Simulation summary

Crystal	Case	Method	Shortest Ag–P bond length, q = +1 [angstrom]
zinc-blende indium phosphide	point defect Ag(i)	DD-RSH-CAM	2.59